DFT results

| Crystal | Space group | System | Theory | Result |
|---|---|---|---|---|
| MnLiRb2F6 | Fm-3m | - | PBEsol | mass per unit volume 4.235 g/cm³; mean nearest-neighbour (NN) spacing 2.154 Å; lattice parameter along the a axis 8.163 Å; average distance from the Rb site to its 12 nearest neighbors 2.888 Å |
| AlGaNP | P3m1 | - | PBE | mass per unit volume 3.747 g/cm³; mean nearest-neighbour (NN) spacing 2.083 Å; lattice parameter along the a axis 3.527 Å; cell length c 11.66 Å; average distance from the P site to its 4 nearest neighbors 2.292 Å |
| TaCdSe2 | P-6m2 | - | SevenNet-0 (machine-learned potential) | mean atomic volume 23.9 A^3/atom |
| SnZnO3 | C2/m | - | PBEsol | minimum Sn–neighbor distance d_min 2.058 Å |
| MoTaW2 | P4/mmm | - | PBEsol | minimum optical phonon frequency ω_min at the Γ point (imaginary modes negative) 149.8 cm-1 |
| MoTe2 | - | nanosheet | PBE | IP 4.75 eV |
| Ga2Fe9Ge | I4/mmm | - | PBE | calculated electronic band gap 0.00 eV |
| ZnCdMg2O4 | R-3m | - | r2SCAN0 | calculated electronic band gap 4.55 eV |